First-principles data

Calculations on Al4NiCo2Ru (P4/mmm) with HSE (remark: doubtful) yield a V/N of 12.3 Å3/atom. Calculations on the (010) surface plane of PdCs2Sb2 (Cmcm) (t_film = 22.6 Å) with HSE yield a calculated band-gap energy of 1.28 eV.